At the PBEsol level, B-doped wurtzite Al0.75Sc0.25N with B on 8.33% of cation sites (Al32Sc12B4N48 SQS (one configuration), (0001) film strained biaxially by -3%, homogeneous +P to -P or reverse switching through the layered hexagonal structure) (remark: not checked against measurements) shows an energy barrier to polarisation reversal, ΔE_b of 313.7 meV per formula unit and an E_reversed − E_initial (dopants fixed in place) of -14.9 meV per formula unit.
According to r2SCAN+rVV10, wurtzite-structure GaN containing 16.7 at.% zinc and 8.33 at.% tantalum relative to total cations (zero stress, single Ga36Zn8Ta4N48 SQS, lowest-energy unconstrained switching path found, 48 f.u. reversed) (remark: not checked against measurements) has an energy barrier to polarisation reversal, ΔE_b of 111.1 meV per formula unit.
According to r2SCAN+rVV10, gallium-doped Hf0.5Zr0.5O2 in the polar Pca2_1 phase, Ga on 6.25% of cation sites with compensating V_O on 1.56% of O sites ((111) thin film, -1% epitaxial strain, one Hf15Zr15Ga2O63 SQS supercell, lowest unconstrained path found for ferroelectric switching of 32 f.u.) (remark: not checked against measurements) has an energy barrier to polarisation reversal, ΔE_b of 23.4 meV per formula unit.
At the PBEsol level, yttrium-doped Hf0.5Zr0.5O2 in the polar Pca2_1 phase, Y on 6.25% of cation sites with compensating V_O on 1.56% of O sites ((001) film, -3% biaxial strain, Hf15Zr15Y2O63 SQS cell, homogeneous polarization switching via the tetragonal phase) (remark: not checked against measurements) shows an energy barrier to polarisation reversal, ΔE_b of 43.2 meV per formula unit, an E_reversed − E_initial (dopants fixed in place) of 18.1 meV per formula unit and a ½ΔP on switching, c-axis component of 57.2 μC cm⁻².